- O interstitial defect in amorphous InGaZnO$_{4}$, at a site where it rests at charge 0 as a peroxide ion, with O bonded to Ga at 2.04 Å, Zn at 2.16 Å, In at 2.27 Å, and O bonded to Ga at 2.06 Å, Ga at 2.15 Å, In at 2.42 Å: r²SCAN (remark: a learned potential made the glass; not checked against measurements, and a related check on crystals missed; a single hole may be bound too weakly; one site in one model) effective correlation energy U -0.12 eV
- O interstitial in 1:1:4 (In:Ga:Zn) amorphous In-Ga-Zn oxide, at a site where it rests at charge 0 as a peroxide ion, with O bonded to Zn at 2.02 Å, Zn at 2.06 Å, In at 2.62 Å, and O bonded to Zn at 2.03 Å, Zn at 2.05 Å, Zn at 2.10 Å: HSE06 (relaxed in HSE06) (remark: a learned potential made the glass; not checked against measurements, and a related check on crystals missed; one site in one model) effective correlation energy U -0.35 eV
- interstitial H near the interface of SiO$_{2}$ with the ±c faces of 4H-SiC, 0.6 Å into the amorphous SiO2 from interface 1, the Si face, (0001), of 4H-SiC against SiO2, bonded to 1 Si at charge +1, bonded to 1 Si at charge -1: TASK (remark: one site in one model; the same calculation in HSE06 missed its lab check) effective correlation energy U (charge 0) 1.11 eV
- Si dangling bond (backed by three N) near the interface of SiO2 on Si3N4, at a depth of 6.8 Å in amorphous Si$_{3}$N$_{4}$ from interface 1: r²SCAN (remark: one site in one model; a nearby site is lower; a lower state of another sort isn't counted; the same calculation in HSE06 missed its lab check) effective correlation energy U (charge 0) -0.22 eV